According to PET-OMat-S (machine-learned potential), LiCuTe [F-43m] has a polycrystalline longitudinal sound velocity of 3.656 km/s, a polycrystalline transverse sound velocity of 1.885 km/s and a θ_D from elastic constants of 230.4 K.
At the DFT-PBEsol level, CuSiAsS [R3m] shows a bulk elastic modulus of 87 GPa.
At the mBJ level, KAcSn2Se4 [I4/mmm] shows a calculated bandgap energy of 0.60 eV.
According to DFT-r2SCAN, AlInV2O8 [C2/m] (remark: doubtful) has an electron effective mass of 4.85 m_e.
According to QSGW, ZrSnO4 [Cmmm] (under 8 GPa) has a calculated bandgap energy of 5.44 eV.
According to DFT-r2SCAN, CdHg2Zn3Se6 [Pmm2] has a lowest zone-center optical phonon frequency (negative if imaginary) of 18.35 cm^-1, an isotropic average of the lattice thermal conductivity tensor at room temperature of 1.319 W m⁻¹ K⁻¹ and an average κ_L at room temperature (isotopically pure) of 1.337 W m⁻¹ K⁻¹.
According to HISS, Cd2MnI6 [P-31m] has a maximum local spin moment of 4.742 μB.
According to DFT-r2SCAN, HgZn2Te3 [Imm2] has a mean atomic volume of 30.7 A^3/atom.
At the rVV10 level, AlGaTe3 [P21/m] shows a lowest zone-center optical phonon frequency (negative if imaginary) of 19.46 cm^-1.
At the r2SCAN+rVV10 level, PbSe (lead monoselenide) [R-3m] (remark: doubtful: the gap is so narrow that the bands may be crossed or inverted) shows a calculated direct band gap of 0.117 eV. Experiment gives PbSe (rocksalt, Fm-3m) a smallest direct gap of 0.29 eV (300 K, direct).
At the DFT-PBEsol level, Fe5Al3 [Im-3m] shows a DOS within ~0.2 eV of E_F of 0.945 states/eV per atom, a spin polarization near the Fermi level of -43.84 % and a maximum local spin moment of 2.154 μB.
At the DFT-HSE06 level, CrCuTe4 [P2/m] shows a ΔH_f of -0.24 eV per atom.
According to DFT-HSE06, zinc-blende GaN [F-43m] (+1.5% uniaxial strain along [111]) has a calculated bandgap energy of 2.88 eV. Experimentally, unstrained GaN (zinc blende, F-43m) has a band gap of 3.28 eV (direct).
According to HISS, LaLuCu2O2Se2 [P4mm] (on the lattice of LaLuCu2O2Te2) has a calculated direct band gap of 2.077 eV.
According to DFT-r2SCAN, ZrAl2Si [I4/mmm] has a bulk elastic modulus of 118 GPa.
At the DFT-r2SCAN level, Zr4O2SbS [P-6m2] shows a mean atomic volume of 16.2 A^3/atom.